First-principles data

Crystal, System, Method, Remark, Result
reaction Ni(EtCp)* → Ni(cyclo[C(CHCH3)CHCHCHCH])* + H* on Al-terminated Ni2Al3(10-11), -, RPBE//rev-vdW-DF2, -, activation barrier from the adsorbed reactant 1.14 eV
the reaction Rh(EtCp)(CO)2* → Rh(cyclo[C(CHCH3)CHCHCHCH])(CO)2* + H* on Rh(111) precovered with 7.6 CO per nm², 1.57 nm² cell, optB88-vdW//rev-vdW-DF2, the same calculation in rev-vdW-DF2 missed its lab check on clean surfaces' barriers, "activation barrier from the adsorbed reactant 0.78 eV; energy of the transition state less that on the clean surface, both relative to the gas 0.52 eV"